formula  space group  method  result
Mg$_3$GaSn$_2$  C2/c, no. 15  DFT (r2SCAN)  unscreened plasma energy of free electrons 6.53 eV; least unscreened plasma energy over polarisations 5.59 eV; lowest plasmon 12.96 eV; plasmonic quality −ε1/ε2 at 633 nm 0.65; sunlight absorbed by an opaque piece 22 %; daylight through a 10 nm film 11 %
Nb$_{10}$Ga$_6$C  P$\bar{3}$1m, no. 162  DFT (r2SCAN)  unscreened plasma energy of free electrons 2.97 eV; least unscreened plasma energy over polarisations 2.04 eV; lowest plasmon 19.47 eV; sunlight absorbed by an opaque piece 44 %; daylight through a 10 nm film 19 %; width of hyperbolic range 0.00 eV
Sr2PdAu3Sn4  P-4m2  DFT (r2SCAN)  unscreened plasma energy of free electrons 5.08 eV; least unscreened plasma energy over polarisations 3.95 eV; lowest plasmon 11.88 eV; plasmonic quality −ε1/ε2 at 633 nm 0.57; sunlight absorbed by an opaque piece 37 %; daylight through a 10 nm film 39 %
Sc$_2$ZrZn$_8$  Immm, no. 71  DFT (r2SCAN)  unscreened plasma energy of free electrons 3.59 eV; least unscreened plasma energy over polarisations 2.92 eV; lowest plasmon 13.75 eV; sunlight absorbed by an opaque piece 42 %; daylight through a 10 nm film 23 %; width of hyperbolic range 0.00 eV
Mg$_3$NiGa$_3$  C2/m, no. 12  DFT (r2SCAN)  unscreened plasma energy of free electrons 5.69 eV; least unscreened plasma energy over polarisations 4.38 eV; lowest plasmon 13.60 eV; plasmonic quality −ε1/ε2 at 633 nm 0.34; sunlight absorbed by an opaque piece 32 %; daylight through a 10 nm film 24 %
Pd$_3$AgTe  P2$_1$/m, no. 11  DFT (r2SCAN)  unscreened plasma energy of free electrons 4.00 eV; least unscreened plasma energy over polarisations 2.70 eV; plasmonic quality −ε1/ε2 at 633 nm 0.17; sunlight absorbed by an opaque piece 42 %; daylight through a 10 nm film 26 %; width of hyperbolic range 0.00 eV
CrFe  P4/nmm  DFT (r2SCAN)  unscreened plasma energy of free electrons 3.15 eV; least unscreened plasma energy over polarisations 0.64 eV; lowest plasmon 15.71 eV; sunlight absorbed by an opaque piece 43 %; daylight through a 10 nm film 15 %; width of hyperbolic range 0.15 eV
Sr$_2$Ga$_2$Al$_3$  C2/m, no. 12  DFT (r2SCAN)  unscreened plasma energy of free electrons 3.74 eV; least unscreened plasma energy over polarisations 2.93 eV; lowest plasmon 11.92 eV; sunlight absorbed by an opaque piece 46 %; daylight through a 10 nm film 21 %; width of hyperbolic range 0.00 eV
WFe$_4$Al  F$\bar{4}$3m, no. 216  DFT (r2SCAN)  unscreened plasma energy of free electrons 3.09 eV; lowest plasmon 20.14 eV; sunlight absorbed by an opaque piece 39 %; daylight through a 10 nm film 15 %; mean interband ε2 from 800 to 2500 nm 53
Ca$_8$NiAu$_2$  C2/m, no. 12  DFT (r2SCAN)  unscreened plasma energy of free electrons 2.77 eV; least unscreened plasma energy over polarisations 2.36 eV; lowest plasmon 4.10 eV; width of clear window above plasmon 0.00 eV; plasmonic quality −ε1/ε2 at 633 nm 1.1; sunlight absorbed by an opaque piece 32 %
Ti$_3$N  R$\bar{3}$c, no. 167  DFT (r2SCAN)  unscreened plasma energy of free electrons 2.78 eV; least unscreened plasma energy over polarisations 2.40 eV; lowest plasmon 13.73 eV; sunlight absorbed by an opaque piece 45 %; daylight through a 10 nm film 22 %; width of hyperbolic range 0.00 eV
TaMo$_4$  I4/mmm, no. 139  DFT (r2SCAN)  unscreened plasma energy of free electrons 6.54 eV; least unscreened plasma energy over polarisations 6.20 eV; lowest plasmon 10.96 eV; plasmonic quality −ε1/ε2 at 633 nm 0.05; sunlight absorbed by an opaque piece 35 %; daylight through a 10 nm film 14 %
Sr$_2$Pd$_6$Ge  P$\bar{3}$m1, no. 164  DFT (r2SCAN)  unscreened plasma energy of free electrons 4.21 eV; least unscreened plasma energy over polarisations 3.37 eV; lowest plasmon 23.65 eV; plasmonic quality −ε1/ε2 at 633 nm 0.05; sunlight absorbed by an opaque piece 44 %; daylight through a 10 nm film 29 %
Zr$_4$MnFe$_3$  P4/mmm, no. 123  DFT (r2SCAN)  unscreened plasma energy of free electrons 4.90 eV; least unscreened plasma energy over polarisations 4.20 eV; lowest plasmon 17.14 eV; sunlight absorbed by an opaque piece 43 %; daylight through a 10 nm film 26 %; width of hyperbolic range 0.00 eV
NiHfTe  Cmcm  r2SCAN+rVV10  unscreened plasma energy of free electrons 4.38 eV; least unscreened plasma energy over polarisations 0.76 eV; lowest plasmon 17.64 eV; sunlight absorbed by an opaque piece 50 %; daylight through a 10 nm film 29 %; width of hyperbolic range 1.33 eV
MgZr8  I4/mmm  DFT (r2SCAN)  unscreened plasma energy of free electrons 2.69 eV; least unscreened plasma energy over polarisations 2.42 eV; lowest plasmon 15.97 eV; plasmonic quality −ε1/ε2 at 633 nm 0.24; sunlight absorbed by an opaque piece 36 %; daylight through a 10 nm film 22 %
Y2Cu2Bi  P4/mbm  DFT (r2SCAN)  unscreened plasma energy of free electrons 3.04 eV; least unscreened plasma energy over polarisations 2.59 eV; lowest plasmon 13.91 eV; sunlight absorbed by an opaque piece 44 %; daylight through a 10 nm film 23 %; width of hyperbolic range 0.00 eV
BiCr2GeO8  Cmmm  r2SCAN+U  unscreened plasma energy of free electrons 1.17 eV; least unscreened plasma energy over polarisations 0.64 eV; lowest plasmon 0.68 eV; width of clear window above plasmon 1.13 eV; sunlight absorbed by an opaque piece 81 %; daylight through a 10 nm film 77 %
Sc$_2$TiZnC  P4/mmm, no. 123  DFT (r2SCAN)  unscreened plasma energy of free electrons 1.42 eV; least unscreened plasma energy over polarisations 1.13 eV; lowest plasmon 14.65 eV; sunlight absorbed by an opaque piece 52 %; daylight through a 10 nm film 26 %; width of hyperbolic range 0.00 eV
Sc3HfBi4  Cmmm  r2SCAN+rVV10  unscreened plasma energy of free electrons 3.48 eV; least unscreened plasma energy over polarisations 3.40 eV; lowest plasmon 15.90 eV; sunlight absorbed by an opaque piece 54 %; daylight through a 10 nm film 25 %; width of hyperbolic range 0.00 eV
Ta$_3$SbS$_8$  P6$_3$mc, no. 186  DFT (r2SCAN)  unscreened plasma energy of free electrons 2.54 eV; least unscreened plasma energy over polarisations 0.66 eV; lowest plasmon 1.12 eV; width of clear window above plasmon 0.00 eV; sunlight absorbed by an opaque piece 63 %; daylight through a 10 nm film 46 %
BaMg$_2$Sn$_2$  P4/nmm, no. 129  DFT (r2SCAN)  unscreened plasma energy of free electrons 3.04 eV; least unscreened plasma energy over polarisations 0.63 eV; lowest plasmon 11.17 eV; sunlight absorbed by an opaque piece 52 %; daylight through a 10 nm film 20 %; width of hyperbolic range 0.24 eV
LuIn$_3$  Pm$\bar{3}$m, no. 221  DFT (r2SCAN)  unscreened plasma energy of free electrons 6.69 eV; lowest plasmon 12.35 eV; plasmonic quality −ε1/ε2 at 633 nm 0.55; sunlight absorbed by an opaque piece 27 %; daylight through a 10 nm film 16 %; mean interband ε2 from 800 to 2500 nm 42
Y$_6$Sb$_2$PTe$_3$  C2/m, no. 12  r2SCAN+rVV10  unscreened plasma energy of free electrons 2.61 eV; least unscreened plasma energy over polarisations 2.23 eV; lowest plasmon 1.42 eV; width of clear window above plasmon 0.00 eV; sunlight absorbed by an opaque piece 61 %; daylight through a 10 nm film 53 %
Fe$_2$As  P4/nmm, no. 129  DFT (r2SCAN)  unscreened plasma energy of free electrons 3.97 eV; least unscreened plasma energy over polarisations 2.56 eV; plasmonic quality −ε1/ε2 at 633 nm 0.09; sunlight absorbed by an opaque piece 43 %; daylight through a 10 nm film 30 %; mean interband ε2 from 800 to 2500 nm 33
CaPtGaAl2  I4mm  DFT (r2SCAN)  unscreened plasma energy of free electrons 5.84 eV; least unscreened plasma energy over polarisations 5.72 eV; lowest plasmon 14.04 eV; plasmonic quality −ε1/ε2 at 633 nm 0.48; sunlight absorbed by an opaque piece 35 %; daylight through a 10 nm film 26 %
La$_2$Pt$_4$Sn$_3$Sb  P$\bar{4}$m2, no. 115  DFT (r2SCAN)  unscreened plasma energy of free electrons 4.26 eV; least unscreened plasma energy over polarisations 2.99 eV; lowest plasmon 12.17 eV; plasmonic quality −ε1/ε2 at 633 nm 0.23; sunlight absorbed by an opaque piece 43 %; daylight through a 10 nm film 34 %
Ca$_2$AlSi$_2$  P4/mbm, no. 127  DFT (r2SCAN)  unscreened plasma energy of free electrons 3.57 eV; least unscreened plasma energy over polarisations 3.11 eV; lowest plasmon 13.74 eV; sunlight absorbed by an opaque piece 50 %; daylight through a 10 nm film 24 %; width of hyperbolic range 0.00 eV
Ca6Ag5Al  Immm  DFT (r2SCAN)  unscreened plasma energy of free electrons 4.83 eV; least unscreened plasma energy over polarisations 4.16 eV; lowest plasmon 10.31 eV; plasmonic quality −ε1/ε2 at 633 nm 0.84; sunlight absorbed by an opaque piece 30 %; daylight through a 10 nm film 52 %
MnFe$_6$Co  R$\bar{3}$m, no. 166  DFT (r2SCAN)  unscreened plasma energy of free electrons 5.17 eV; least unscreened plasma energy over polarisations 5.05 eV; lowest plasmon 7.08 eV; plasmonic quality −ε1/ε2 at 633 nm 0.16; sunlight absorbed by an opaque piece 39 %; daylight through a 10 nm film 26 %
Pt$_2$AgB  Cmcm, no. 63  DFT (r2SCAN)  unscreened plasma energy of free electrons 5.54 eV; least unscreened plasma energy over polarisations 3.89 eV; lowest plasmon 20.20 eV; plasmonic quality −ε1/ε2 at 633 nm 0.06; sunlight absorbed by an opaque piece 39 %; daylight through a 10 nm film 22 %
Fe6RhPt  P4/mmm  DFT (r2SCAN)  unscreened plasma energy of free electrons 5.48 eV; least unscreened plasma energy over polarisations 5.32 eV; plasmonic quality −ε1/ε2 at 633 nm 0.23; sunlight absorbed by an opaque piece 36 %; daylight through a 10 nm film 24 %; width of hyperbolic range 0.00 eV